Calculated properties

## missing O atom with N added, near the boundary of amorphous HfO2 on amorphous SiO2, 2.7 Å into the amorphous HfO2 from interface 1
HSE06 hybrid DFT results
remark: one site in one model; a metastable level; the defect moves or rebonds away from this site; includes a wider rearrangement of the stack; this method missed its lab check
+3/+2 CTL referenced to the VBM of amorphous HfO2: 1.78 eV
+2/+1 CTL referenced to the VBM of amorphous HfO2: 1.43 eV